We ran optB88-vdW//rev-vdW-DF2 on CH3C(CH3)NH(a) → CH3C(CH3)N(a) + H(a) on the Mo(111) facet (remark: the same calculation in rev-vdW-DF2 missed its lab check) and found that its Ea from the adsorbed reactant is 1.05 eV and its Ea,app (from the gas-phase reactant) is -1.01 eV. When the reaction CH3NH2* → CH3* + NH2* on Si-terminated CoSi2(111) is calculated with rev-vdW-DF2 (remark: this method missed its lab check), the Ea from the adsorbed reactant is 1.93 eV and the Ea,app (from the gas-phase reactant) is 0.77 eV. When CH3C(a) → CH2C(a) + H(a) on the Ir(111) facet is calculated with RPBE//rev-vdW-DF2, the Ea from the adsorbed reactant is 1.09 eV. When the decomposition of chemisorbed or physisorbed SiHI to surface-bound SiI and H on Co/Si-terminated CoSi(100) is calculated with r2SCAN+rVV10//rev-vdW-DF2 (remark: the same calculation in rev-vdW-DF2 missed its lab check; a bond is so stretched that an adsorbate may be little more than its pieces; the slab's lower magnetic state isn't used), the Ea from the adsorbed reactant is 0.15 eV. When the reaction cyclo[CH(SiCl2)CHCHCHCH]* → (Cp)* + SiCl2* on Ni/Si-terminated NiSi(010) (axes b < a < c) is calculated with optB88-vdW//rev-vdW-DF2 (remark: the same calculation in rev-vdW-DF2 missed its lab check), the Ea from the adsorbed reactant is 1.01 eV. We ran RPBE//rev-vdW-DF2 on Rh(acac)3* → Rh(acac)2* + acac* on Si-precovered Rh(111) (10.2 Si/nm²) (1.57 nm² cell, acac: acetylacetonate) (remark: the saddle is mainly another motion than the bond's breaking; the reactant is unbound in this method, so this means little) and found that its Ea from the adsorbed reactant is 0.22 eV. When the decomposition of chemisorbed or physisorbed CH3N(C)CHCH2 to surface-bound CH3N(C)CHCH and H on Al/Co-terminated CoAl(110) is calculated with RPBE//rev-vdW-DF2 (remark: the program warned about an electronic state), the Ea from the adsorbed reactant is 0.95 eV. When Ru(C6H6)* → Ru* + C6H6* on the Ru(0001) surface is calculated with RPBE//rev-vdW-DF2 (remark: DFT didn't follow the whole path), the Ea from the adsorbed reactant is 1.38 eV.